First-principles data

DFT (LDA) gives the (110) surface of tetragonal ordered Sn0.2Ge0.8 in I41/a (H-terminated 9.8 Å slab) a theoretical band gap Eg of 1.1 eV.
r²SCAN+SOC predicts that tetragonal LaTa2Ru3 in P4/mmm has a DOS near EF (about ±0.4 eV) of 0.550 states/eV per atom.
DFT-PBEsol predicts that the (100) surface of tetragonal ZrTiSn in I4/mmm (5.9 Å thick layer) has an electron work function of 4.0 eV.
vdW-DF-cx predicts that the (110) surface of tetragonal TiVC in I41md (6.4 Å thick layer) has a DOS near EF (about ±0.2 eV) of 0.912 states/eV per atom.
DFT-PBEsol gives the (11-20) surface of hexagonal Zr4GaPN2 in P-6m2 (5.0 Å thick layer) a theoretical band gap Eg of 0.0 eV.
AM05 predicts that hexagonal PdAu3 in P63/mmc (remark: doubtful) has a DOS near EF (about ±0.4 eV) of 0.392 states/eV per atom.
DFT-HSE06 gives the (110) surface of monoclinic Ba8AuIn2 in C2/m (11.2 Å thick layer) (remark: doubtful: it includes the strain energy of another functional's geometry) a specific surface energy of 0.4 J m-2.
PBEsol+D3(BJ) predicts that neutral interstitial Rb in tetragonal RbCl2 in I4/mmm (30-atom supercell) has a theoretical largest spacing between adjacent energy levels near the Fermi level of 1.839 eV and a theoretical HOMO-LUMO gap of 0.000 eV.